DFT results

We ran r²SCAN+rVV10 on the reaction Hf-O + CH3OH → Hf-OCH3 + H-O of one molecule with one Hf-O bond in amorphous HfO2 (at one 1.92 Å bond picked for a low transition state, with the attacked Hf bonded to 7 O, and the leaving O to 2 Hf at an angle of 113° to the bond, in the product) (remark: a learned potential made the glass; other bonds change too; the molecule falls apart with no barrier; the attacked bond doesn't fully break) and found that its Hf–O distance for the scissile bond (attacked to departing atom) is 2.07 Å, its r(Hf_attacked–O_molecule) is 2.18 Å, its interatomic distance between the reacting molecule's O and the migrating H is 2.11 Å and its d(O_leaving–H_transferred) is 0.97 Å.
We ran r²SCAN+rVV10 on the reaction Hf-O + H2 → Hf-H + H-O of one molecule with one Hf-O bond in amorphous HfSiO4 (at one 2.24 Å bond picked as typical, with the attacked Hf bonded to 6 O, and the leaving O to 1 Si and 2 Hf at angles of 104° and 127° to the bond, with the molecule beside it, before it reacts) (remark: a learned potential made the glass) and found that its Hf–O distance for the scissile bond (attacked to departing atom) is 2.22 Å, its Hf(attacked)–H(attacking, from the molecule) distance is 4.66 Å, its r(attacking H···transferred H) is 0.75 Å and its d(O_leaving–H_transferred) is 2.77 Å.